Calculations on an InGaP (In fraction 0.625)/GaAs heterostructure, pseudomorphic on GaAs(001) with HSE06 + spin-orbit coupling yield a conduction band offset Ec(GaAs) − Ec(In0.625Ga0.375P) of -0.040 eV, a valence band offset Ev(In0.625Ga0.375P) − Ev(GaAs) of -0.401 eV, a theoretical band gap Eg of In0.625Ga0.375P of 1.745 eV and a theoretical band gap Eg of GaAs of 1.304 eV.